[rev-vdW-DF2] Ru(acac)3 adsorbed on Ru(10-11), acac: acetylacetonate (remark: close to its periodic image, so may depend on the cell's size): longest carbon-oxygen bond length in the adsorbate = 1.41 Å, longest carbon-hydrogen bond length in the adsorbate = 1.18 Å
[rev-vdW-DF2] Ti(CH3CH(CH3)OH)(CH3CH(CH3)O)2N adsorbed on N/Ti-terminated TiN(100): longest carbon-oxygen bond length in the adsorbate = 1.47 Å, intra-adsorbate Ti–N bond length = 1.75 Å
[rev-vdW-DF2] Sc(CH3C(O)CHC(CH2)O)(acac)2 adsorbed on Sc/Si-terminated ScSi(010) (axes c < a < b), acac: acetylacetonate (remark: the program warned about an electronic state): longest carbon-oxygen bond length in the adsorbate = 1.40 Å
[rev-vdW-DF2] AlH(acac) adsorbed on Al-terminated RuAl(100), acac: acetylacetonate: longest carbon-oxygen bond length in the adsorbate = 1.49 Å, intra-adsorbate Al–H bond length = 1.60 Å